clean Cu(110) surface after uptake of 8.4 I atoms/nm², reaction 1/2 I2(g) → I(surface), surface area of 0.72 nm² per cell by RPBE//r²SCAN+rVV10 (remark: r2SCAN+rVV10 missed its lab check; a rebuilt layer, which a real surface needn't reach) -> mean energy change of the reaction on going from zero to this coverage -0.84 eV, mean reaction energy between 5.6 nm⁻² and this coverage 0.13 eV
clean Al(111) surface after uptake of 1.2 N atoms/nm², reaction N(g) → N(surface), surface area of 0.83 nm² per cell by RPBE//r²SCAN+rVV10 (remark: r2SCAN+rVV10 missed its lab check; a rebuilt layer, which a real surface needn't reach) -> mean energy change of the reaction on going from zero to this coverage -5.64 eV
rearranged form of amorphous Si3N4 with F and NH, after replacing 1.7 N per nm² by 3 F each, reaction N(surface) + 3 HF(g) → 3 F(surface) + NH3(g), 1.16 nm² cell by rev-vdW-DF2//r²SCAN+rVV10 (remark: not checked against measurements; a rebuilt layer, which a real surface needn't reach; its edge-sharing tetrahedra may be unusually reactive; one patch of a glass that a learned potential made) -> mean energy change of the reaction on going from zero to this coverage -3.97 eV, mean reaction energy between 0.9 nm⁻² and this coverage -3.64 eV
restructured fluorinated (10-10)-oriented wurtzite ZnO surface with F, after exchanging 0.7 × 10¹⁴ O atoms/cm² for 2 F apiece, reaction O(surface) + F2(g) → 2 F(surface) + 1/2 O2(g), surface area of 1.34 nm² per cell by r²SCAN+rVV10 (remark: not checked against measurements; a rebuilt layer, which a real surface needn't reach) -> mean energy change of the reaction on going from zero to this coverage -4.85 eV
Cl-substituted AlN(0001) (6.0 NH2 replaced per nm², top Al initially 75% NH2-capped and 25% NH3-capped), reaction NH2(surface) + 1/2 Cl2(g) → Cl(surface) + 1/2 N2(g) + H2(g), surface area of 1.00 nm² per cell by r²SCAN+rVV10 (remark: not checked against measurements; a rebuilt layer, which a real surface needn't reach; the polar slab has an unscreened field) -> mean energy change of the reaction on going from zero to this coverage -0.85 eV
rearranged form of amorphous HfO2 with F, after replacing 5.0 O per nm² by 2 F each, reaction O(surface) + 2 HF(g) → 2 F(surface) + H2O(g), 1.20 nm² cell by (RPA+rSE)@PBEsol//r²SCAN+rVV10 (remark: not checked against measurements; a rebuilt layer, which a real surface needn't reach; one patch of a glass that a learned potential made; rSE may overbind here) -> mean energy change of the reaction on going from zero to this coverage -1.55 eV
mixed H/I-terminated Si(100)-(2×1), made from the one-H-per-dimer-atom surface by replacing 0.8 H per nm² with I, reaction H(surface) + 1/2 I2(g) → I(surface) + 1/2 H2(g), surface area of 1.18 nm² per cell by r²SCAN+rVV10 (remark: this method missed its lab check on metals) -> mean energy change of the reaction on going from zero to this coverage -1.01 eV
chlorine-terminated (100) surface of Si0.5Ge0.5 in the 2×1 reconstruction, each dimer atom singly capped, following adsorption of 1.6 oxygen atoms per square nanometer, reaction 1/2 O2(g) → O(surface), surface area of 1.23 nm² per cell by HSE06//r²SCAN+rVV10 (remark: r2SCAN+rVV10 missed its lab check on metals; a rebuilt layer, which a real surface needn't reach; one random arrangement of the alloy) -> mean energy change of the reaction on going from zero to this coverage -3.49 eV, mean reaction energy between 0.8 nm⁻² and this coverage -3.51 eV
initially bare α-Al2O3(0001), after adsorbing 10.2 HF per nm², reaction HF(g) → HF(surface, split or whole), 1.37 nm² cell by rev-vdW-DF2//r²SCAN+rVV10 (remark: not checked against measurements; a rebuilt layer, which a real surface needn't reach) -> mean energy change of the reaction on going from zero to this coverage -1.76 eV, mean reaction energy between 7.3 nm⁻² and this coverage -1.36 eV
SiO2(0001) (α-quartz, initially bare, Si-O-Si terminated) after O → 2 Cl substitution at 2.8 sites/nm², reaction O(surface) + 2 HCl(g) → 2 Cl(surface) + H2O(g), surface area of 1.44 nm² per cell by (RPA+rSE)@PBEsol//r²SCAN+rVV10 (remark: not checked against measurements; a rebuilt layer, which a real surface needn't reach) -> mean energy change of the reaction on going from zero to this coverage 0.32 eV
HCl-modified β-Ga2O3(010) (1.5 HCl nm⁻² adsorbed, hydroxylated starting surface with terminal/bridging OH = 5.8/5.8 nm⁻²), reaction HCl(g) → HCl(surface, split or whole), surface area of 1.37 nm² per cell by r²SCAN+rVV10 (remark: not checked against measurements) -> mean energy change of the reaction on going from zero to this coverage -1.62 eV, mean reaction energy between 0.7 nm⁻² and this coverage -1.59 eV
initially bare rutile TiO2(110), after replacing 1.7 O per nm² by 2 Br each, reaction O(surface) + 2 HBr(g) → 2 Br(surface) + H2O(g), 1.15 nm² cell by HSE06//r²SCAN+rVV10 (remark: not checked against measurements; a rebuilt layer, which a real surface needn't reach; sensitive to the slab's thickness) -> mean energy change of the reaction on going from zero to this coverage -0.86 eV, mean reaction energy between 0.9 nm⁻² and this coverage -0.75 eV
(111)-oriented bixbyite-phase In2O3 with HBr adsorbed on its previously bare surface at an areal density of 1.7 nm⁻², reaction HBr(g) → HBr(surface, split or whole), surface area of 1.78 nm² per cell by r²SCAN+rVV10 (remark: not checked against measurements) -> mean energy change of the reaction on going from zero to this coverage -2.91 eV, mean reaction energy between 0.6 nm⁻² and this coverage -2.83 eV